Simulation summary

According to HSE, WO3 in Aem2 has a computed band gap of 3.3 eV. When WO3 (P21/c) is measured, the band gap is 2.68 eV (bulk).

According to r2SCAN+rVV10, KGeSb in Pnma has a computed band gap of 1.3 eV.

According to HSE, monoclinic AlCuSi2N4 in No. 7 has a computed band gap of 3.9 eV.

According to HSE, GaO(NO3) in Pca21 has a computed band gap of 4.8 eV.